Calculated properties

Q: What does PET-OMat-S (machine-learned potential) give for hexagonal Ti4C2SSe (P-6m2)?
A: The elastic stiffness constant C44 is 138.4 GPa, the isotropic Poisson ratio (VRH) is 0.210, the longitudinal sound velocity vl (polycrystalline) is 7.965 km s⁻¹, the polycrystalline shear wave velocity is 4.826 km s⁻¹ and the θD from the mean sound velocity is 675.2 K.

Task: estimate the DFT (PBEsol) result for YScZnIn (F-43m).
Answer: elastic stiffness constant C44 58.62 GPa, isotropic Poisson ratio (VRH) 0.290, longitudinal sound velocity vl (polycrystalline) 4.465 km s⁻¹, polycrystalline shear wave velocity 2.429 km s⁻¹ and θD from the mean sound velocity 288.3 K

Q: What does EAM (force field) give for trigonal CoNiCuAl2 (P3m1)?
A: The elastic stiffness constant C44 is 21.36 GPa, the isotropic Poisson ratio (VRH) is 0.405, the longitudinal sound velocity vl (polycrystalline) is 5.014 km s⁻¹, the polycrystalline shear wave velocity is 2.002 km s⁻¹ and the θD from the mean sound velocity is 274.4 K.

Q: What does MACE-MPA-0 (machine-learned potential) give for tetragonal Ga5P4As (I-4m2)?
A: The elastic stiffness constant C44 is 51.89 GPa, the isotropic Poisson ratio (VRH) is 0.275, the Vickers hardness predicted by an empirical model is 6.296 GPa, the longitudinal sound velocity vl (polycrystalline) is 5.627 km s⁻¹, the polycrystalline shear wave velocity is 3.134 km s⁻¹ and the θD from the mean sound velocity is 374.1 K.

Task: estimate the SevenNet-0 (machine-learned potential) result for tetragonal Rh4Co (I4/m).
Answer: elastic stiffness constant C44 105.8 GPa, isotropic Poisson ratio (VRH) 0.377, longitudinal sound velocity vl (polycrystalline) 5.424 km s⁻¹, polycrystalline shear wave velocity 2.411 km s⁻¹ and θD from the mean sound velocity 339.0 K

Task: estimate the PET-OMat-S (machine-learned potential) result for Y3Pd3Si2Ge (P-62m).
Answer: elastic stiffness constant C44 62.19 GPa, max. Γ phonon freq. (computed cell) 304.4 cm^-1, isotropic Poisson ratio (VRH) 0.300, longitudinal sound velocity vl (polycrystalline) 4.899 km s⁻¹, polycrystalline shear wave velocity 2.620 km s⁻¹ and θD from the mean sound velocity 326.3 K

Q: What does PET-OMAD-S (machine-learned potential) give for rhombohedral Ta3Ti2V2C7 (R-3m)?
A: The elastic stiffness constant C44 is 201.0 GPa and the isotropic Poisson ratio (VRH) is 0.246.

Q: What does DFT (PBEsol) give for hexagonal RuZn2Si (P63/mmc)?
A: The elastic stiffness constant C44 is 62.93 GPa, the isotropic Poisson ratio (VRH) is 0.342, the longitudinal sound velocity vl (polycrystalline) is 5.455 km s⁻¹, the polycrystalline shear wave velocity is 2.673 km s⁻¹ and the θD from the mean sound velocity is 367.4 K.

Q: What does PET-OMAD-S (machine-learned potential) give for tetragonal Rb2MgI4 (I4/mmm)?
A: The elastic stiffness constant C44 is 2.62 GPa, the max. Γ phonon freq. (computed cell) is 185.7 cm^-1, the isotropic Poisson ratio (VRH) is 0.328, the longitudinal sound velocity vl (polycrystalline) is 2.269 km s⁻¹, the polycrystalline shear wave velocity is 1.149 km s⁻¹ and the θD from the mean sound velocity is 110.0 K.

Task: estimate the MACE-MPA-0 (machine-learned potential) result for trigonal Mg2CdZnO4 (P3m1).
Answer: elastic stiffness constant C44 27.77 GPa, isotropic Poisson ratio (VRH) 0.362, longitudinal sound velocity vl (polycrystalline) 5.754 km s⁻¹, polycrystalline shear wave velocity 2.678 km s⁻¹ and θD from the mean sound velocity 378.5 K

Q: What does DFT (r2SCAN) give for tetragonal MgAg2GeO4 (I-4) (remark: doubtful: the cell is unstable against strain in DFT)?
A: The elastic stiffness constant C44 is 7.81 GPa, the isotropic Poisson ratio (VRH) is 0.447, the longitudinal sound velocity vl (polycrystalline) is 4.579 km s⁻¹, the polycrystalline shear wave velocity is 1.422 km s⁻¹ and the θD from the mean sound velocity is 201.4 K.

Task: estimate the MACE-MPA-0 (machine-learned potential) result for tetragonal CaY2Pd (P4/mmm).
Answer: elastic stiffness constant C44 19.16 GPa, isotropic Poisson ratio (VRH) 0.293, longitudinal sound velocity vl (polycrystalline) 3.687 km s⁻¹, polycrystalline shear wave velocity 1.993 km s⁻¹ and θD from the mean sound velocity 213.6 K

Q: What does MACE-MPA-0 (machine-learned potential) give for tetragonal PdCu4Zn5 (P4/mmm)?
A: The elastic stiffness constant C44 is 77.84 GPa and the isotropic Poisson ratio (VRH) is 0.364.

Task: estimate the PET-OMat-S+D3(BJ) (machine-learned potential) result for trigonal Hf3S5Te (P31m).
Answer: elastic stiffness constant C44 12.61 GPa and isotropic Poisson ratio (VRH) 0.200

Q: What does SevenNet-0 (machine-learned potential) give for hexagonal Sc3Pd2Al3Ga (P-6)?
A: The elastic stiffness constant C44 is 22.21 GPa, the max. Γ phonon freq. (computed cell) is 304.0 cm^-1, the isotropic Poisson ratio (VRH) is 0.398, the longitudinal sound velocity vl (polycrystalline) is 4.962 km s⁻¹, the polycrystalline shear wave velocity is 2.045 km s⁻¹ and the θD from the mean sound velocity is 262.8 K.

Q: What does MACE-MPA-0 (machine-learned potential) give for trigonal CsGaBiH (P3m1)?
A: The elastic stiffness constant C44 is 14.47 GPa, the isotropic Poisson ratio (VRH) is 0.289, the longitudinal sound velocity vl (polycrystalline) is 2.623 km s⁻¹, the polycrystalline shear wave velocity is 1.429 km s⁻¹ and the θD from the mean sound velocity is 152.7 K.

Q: What does EAM (force field) give for tetragonal Pt12Ni3Cu (P4/mmm)?
A: The elastic stiffness constant C44 is 96.57 GPa and the isotropic Poisson ratio (VRH) is 0.371.

Q: What does AM05 give for tetragonal Cs2PdH4 (I4/mmm)?
A: The elastic stiffness constant C44 is 4.61 GPa, the isotropic Poisson ratio (VRH) is 0.307, the longitudinal sound velocity vl (polycrystalline) is 2.197 km s⁻¹, the polycrystalline shear wave velocity is 1.160 km s⁻¹ and the θD from the mean sound velocity is 132.1 K.

Q: What does PET-OMat-S (machine-learned potential) give for tetragonal Pt5Ni3 (P4/mmm)?
A: The elastic stiffness constant C44 is 100.5 GPa and the isotropic Poisson ratio (VRH) is 0.340.

Task: estimate the PET-MAD-S 1.6 (machine-learned potential) result for PdAuAgIn (I-4m2).
Answer: elastic stiffness constant C44 56.52 GPa and isotropic Poisson ratio (VRH) 0.391

Task: estimate the PET-OMat-S (machine-learned potential) result for Cs2Ca2AsSb (P4mm).
Answer: elastic stiffness constant C44 6.10 GPa, isotropic Poisson ratio (VRH) 0.262, longitudinal sound velocity vl (polycrystalline) 2.844 km s⁻¹, polycrystalline shear wave velocity 1.614 km s⁻¹ and θD from the mean sound velocity 154.9 K

Q: What does PET-MAD-S 1.6 (machine-learned potential) give for tetragonal WPt4 (I4/m)?
A: The elastic stiffness constant C44 is 132.8 GPa, the isotropic Poisson ratio (VRH) is 0.313, the longitudinal sound velocity vl (polycrystalline) is 4.391 km s⁻¹, the polycrystalline shear wave velocity is 2.293 km s⁻¹ and the θD from the mean sound velocity is 308.0 K.

Q: What does PET-OMat-S (machine-learned potential) give for tetragonal NaAg2PS4 (I-42m)?
A: The elastic stiffness constant C44 is 16.79 GPa, the max. Γ phonon freq. (computed cell) is 490.5 cm^-1, the isotropic Poisson ratio (VRH) is 0.336, the longitudinal sound velocity vl (polycrystalline) is 4.146 km s⁻¹, the polycrystalline shear wave velocity is 2.060 km s⁻¹ and the θD from the mean sound velocity is 242.3 K.

Task: estimate the PET-OMat-S (machine-learned potential) result for rhombohedral Mn2Fe5Co (R3m).
Answer: elastic stiffness constant C44 80.46 GPa, isotropic Poisson ratio (VRH) 0.136, longitudinal sound velocity vl (polycrystalline) 5.000 km s⁻¹, polycrystalline shear wave velocity 3.245 km s⁻¹ and θD from the mean sound velocity 485.5 K